{"compound": "unsupported 12-cation-layer (011) slab cleaved from ferroelectric o-HfO2 (Pca21)", "system": "polar axis [001], no adsorbates", "method": "r2SCAN+rVV10", "remark": "the same calculation in HSE06 missed its lab check; it may have no barrier to the lower form; only metastable; the k-mesh can miss a band edge", "ionisation energy (from the bulk band edge, polarization's positive face) [eV]": 5.19, "ionisation energy (from the bulk band edge, polarization's negative face) [eV]": 8.22}